Calculated properties

compound, symmetry, theory, remark, elastic constant C33 [GPa], elastic constant C44 [GPa], Poisson's ratio (Hill average), longitudinal speed of sound in a polycrystal [km/s], transverse speed of sound in a polycrystal [km/s], elastic Debye temperature [K]
tetragonal Ni2YBaSi2, P4mm, HSE06 hybrid DFT, doubtful: it relaxed to a cell whose proportions differ from the given one's by over 8%, 15.41, 23.60, 0.210, 3.350, 2.029, 238.2